| Compound | Space group | Theory | Formation energy from the elements [eV atom⁻¹] | experiment |
|---|---|---|---|---|
| AlB2-type HfB2 | - | revPBE | -0.99 | formation enthalpy -329 kJ/mol, or -1.14 eV/atom (298 K) |
| fcc YH2 | - | HSEsol | -0.85 | formation enthalpy -225 kJ/mol |
| α-Zn3P2 | - | OFR2 | -0.22 | formation enthalpy -159 kJ/mol (298 K, relative to white phosphorus) |
| orthorhombic Ba2BiInSe5 | Cmc2_1 | SCAN | -1.38 | - |
| PrScO3 | Pnma | PBEsol | -3.53 | - |
| AlB2-type TaB2 | - | r²SCAN-L | -0.60 | formation enthalpy -209.2 kJ/mol (hexagonal, 298 K) |
| orthorhombic PbB4O7 | Pmn2_1 | PET-OMATPES (a learned potential that was trained on r²SCAN), at its own relaxed structure and not DFT's | -2.42 | formation enthalpy -2858 kJ/mol (298 K) |
| full-Heusler Ni2ZrSn | - | HSEsol | -0.65 | - |